Task: estimate the CCSD(T)//ωB97X-D3(BJ) result for the gas-phase dissociative electron attachment e⁻ + SiMe2I2 → SiMeI2 + CH3⁻ (remark: not checked against measurements).
Answer: thermochemical reaction threshold ΔE(0 K) 3.71 eV

Q: What does PBE0-D3(BJ)//ωB97X-D3(BJ) give for the gas-phase dissociative electron attachment e⁻ + Rh(NMe2)3 → Rh(NMe2)2 + NMe2⁻ (remark: not checked against measurements)?
A: The thermochemical reaction threshold ΔE(0 K) is 2.00 eV.